When Pt2Nb3Ta3 (R32) is calculated with DFT-PBEsol, the volume is 17 A^3/atom.
We ran hybrid DFT (HSE06) on Al4Si2SeS (I-4) and found that its volume is 22 A^3/atom.
We ran Stillinger-Weber (force field) on Zn4Se2TeS (Pm) and found that its volume is 24 A^3/atom.
We ran hybrid DFT (HSE06) on Sc2Pd2Sn (P4/mbm) and found that its volume is 19 A^3/atom.
We ran DFT (r2SCAN) on Mn2FePt4Ni4 (Immm) and found that its volume is 13 A^3/atom.
We ran DFT-PBEsol on ScRhSi3 (Cmmm) and found that its volume is 16 A^3/atom.
When Cu2MnMgS4 (I-42m) is calculated with PET-OMat-S (machine-learned potential), the volume is 19 A^3/atom.
When CdMgS2 (Pmc21) is calculated with hybrid DFT (HSE06), the volume is 24 A^3/atom.